DFT results

Crystal  Space group  Method  CIELAB lightness  CIELAB red-green coordinate a*  b* value  CIE 1976 a,b chroma
La3Ni8Al  R3m  r2SCAN  79  0.00  2  2
CaAu10Ga2  Fmmm  r2SCAN  89  -3  10  11
HP-LaPtSn  -  r2SCAN  76  5  3  6
Y₂MgSi₂  P4/mbm, no. 127  r2SCAN  75  -2  0.00  2
TiAsTe₄  C2/m, no. 12  r2SCAN+rVV10  74  2  -7  7
Sc₂RuZn₂  I4/mmm, no. 139  r2SCAN  82  -2  6  7
Mg₄NiAg₂  R3̄m, no. 166  r2SCAN  85  3  -2  3
La3Pd2Au4  C2/m  r2SCAN  68  4  -8  8
Y₂NbRh₅Zn₂  P4/mbm, no. 127  r2SCAN  78  1  8  8
La₃Cu₄Zn₂  C2/m, no. 12  r2SCAN  85  2  20  20
Pd₈Cu₂Sn  C2/m, no. 12  r2SCAN  82  1  4  4
Y₂SnSe  I4₁/amd, no. 141  r2SCAN+rVV10  69  0.00  2  2
Y₂MgZn  P4/mmm, no. 123  r2SCAN  79  -2  6  6
ScZr₂P₂  P4/mbm, no. 127  r2SCAN  74  -3  5  6
La₆RhPt₅  C2/m, no. 12  r2SCAN  79  12  18  21
LuAuIn  P6̄2m, no. 189  r2SCAN  80  -2  10  10